Computed values

- a-InGaZnO4 cooled at a rate of 3 × 10¹² K/s, O atom (bonded to 2 In and 1 Ga at 1.88 to 2.20 Å), defect-free, quenched sample 4: LAK on r2SCAN geometries (remark: such values missed their lab check; a learned potential made the glass) electric quadrupole coupling constant C_Q of the O-17 nucleus 5.13 MHz